crystal  space group  case  method  remark  result
WZrSeTe3  P3m1  -2.25% uniaxial strain along [1-100]  WC  -  DOS within ~0.2 eV of E_F 0.374 states/eV per atom
Au3InBi4  P-3m1  -  PET-MAD-S 1.6 (machine-learned potential)  without LO-TO splitting  highest Γ-point phonon frequency 134 cm-1